First-principles data

Sc6GeAs3P2 (space group C2/m)
functional: r²SCAN
formation energy per atom: -1.46 eV per atom

Rb2PtAuO4 (space group Amm2)
functional: r²SCAN
formation energy per atom: -0.94 eV per atom